| Formula | Symmetry | Theory | Remark | Mixing energy relative to SiGe and TaGe in the F-43m structure [meV atom⁻¹] |
|---|---|---|---|---|
| TaSiGe2 | #115 | HSE06 | doubtful: it includes the strain energy of another functional's geometry | 188.3 |